r2SCAN + spin-orbit coupling predicts that electrons in the conduction band of BaSnF6 (space group R-3, No. 148) has a Seebeck coefficient α for a doping density of 1e+18/cm³ at room temperature of -437 uV/K, a Seebeck coefficient α for a doping density of 1e+19/cm³ at room temperature of -244 uV/K, a Seebeck coefficient α for a doping density of 1e+20/cm³ at room temperature of -86 uV/K and a Seebeck coefficient α for a doping density of 1e+21/cm³ at room temperature of -20 uV/K.
r2SCAN+U predicts that NiGeO3 (space group R-3, No. 148) (at a temperature of 600 K) has a lattice thermal conductivity κ_L of 8.2 W/(m K), an isotope-pure lattice thermal conductivity (LTC) of 8.3 W/(m K), a lattice thermal conductivity of a polycrystal with 100 nm grains of 5.7 W/(m K), a lattice thermal diffusivity of 2.1 mm²/s, a constant-volume heat capacity of 3.93 MJ/(m³ K) and a specific-heat-weighted anharmonic phonon linewidth in percent of frequency of 2.8.
HSE06 hybrid DFT predicts that CoZr2S4 (space group Cm, No. 8) has an ε_∞ of 16.5, an index of refraction (n) of 4.07, a birefringence of 1.738, an optical reflectivity at photon energies below E_g of 0.366 and an electronic polarisability of 27.2 Å³ per formula unit.
r2SCAN+rVV10 and r2SCAN predicts that C3H4KN7O (space group P21) (remark: signs depend on the cell's orientation) has a piezoelectric coefficient e34 of 0.06 C/m2 and a piezoelectric coefficient e36 of 0.07 C/m2.
r2SCAN meta-GGA predicts that magnesite (MgCO3) (space group R-3c, No. 167) (at a temperature of 600 K) has a heat-carrier mean free path (median) of 9.1 nm, a median group velocity of heat-carrying phonons of 4.1 km/s and a median τ of heat-carrying phonons of 2.2 ps.
HSE06 + spin-orbit coupling predicts that electrons in the conduction band of Zn2InO2(PO4) (space group C2/c, No. 15) has a peak τ-scaled power factor σS²/τ at room temperature of 2.5 ×10¹⁰ W/(m K² s), a peak τ-scaled power factor σS²/τ at 600 K of 6.8 ×10¹⁰ W/(m K² s) and a peak τ-scaled power factor σS²/τ at 900 K of 12 ×10¹⁰ W/(m K² s).
r2SCAN + spin-orbit coupling predicts that Cu2CdSiS4 (space group Pmn2_1, No. 31) has a Seebeck coefficient S of the undoped material at 900 K of -611 uV/K.
r2SCAN + spin-orbit coupling predicts that electrons in the conduction band of Mg2Zn3SeS4 (space group I-4m2, No. 119) has a Seebeck coefficient α for a doping density of 1e+18/cm³ at room temperature of -302 uV/K, a Seebeck coefficient α for a doping density of 1e+19/cm³ at room temperature of -127 uV/K and a Seebeck coefficient α for a doping density of 1e+20/cm³ at room temperature of -34 uV/K.